Calculated properties

Zn0.1875Mg0.8125Se/Cd0.0625Mg0.9375Se on InP(001) by HSE06+SOC => conduction band offset E_c(Cd0.0625Mg0.9375Se) − E_c(Zn0.1875Mg0.8125Se) 0.021 eV, valence band offset E_v(Zn0.1875Mg0.8125Se) − E_v(Cd0.0625Mg0.9375Se) 0.082 eV, theoretical band gap of Zn0.1875Mg0.8125Se 3.220 eV, theoretical band gap of Cd0.0625Mg0.9375Se 3.323 eV
SiGe (Ge content 90.625%)–Al0.875Ga0.125As0.8125P0.1875 heterointerface, pseudomorphic on Ge(110) by HSE06+SOC (remark: this method failed a lab check: barrier for electrons) => conduction band offset E_c(Al0.875Ga0.125As0.8125P0.1875) − E_c(Si0.09375Ge0.90625) 0.030 eV
InP–In0.6875Al0.0625Ga0.25As0.75P0.25 heterointerface, pseudomorphic on InP(110) by HSE06+SOC => conduction band offset E_c(In0.6875Al0.0625Ga0.25As0.75P0.25) − E_c(InP) -0.197 eV, valence band offset E_v(InP) − E_v(In0.6875Al0.0625Ga0.25As0.75P0.25) -0.334 eV, theoretical band gap of InP 1.384 eV, theoretical band gap of In0.6875Al0.0625Ga0.25As0.75P0.25 0.853 eV
SiGe (Ge content 62.5%)–SiGe (Ge content 81.25%) heterointerface, pseudomorphic on Si0.75Ge0.25(001) by HSE06+SOC => conduction band offset E_c(Si0.1875Ge0.8125) − E_c(Si0.375Ge0.625) 0.073 eV, valence band offset E_v(Si0.375Ge0.625) − E_v(Si0.1875Ge0.8125) -0.195 eV, theoretical band gap of Si0.375Ge0.625 0.814 eV, theoretical band gap of Si0.1875Ge0.8125 0.692 eV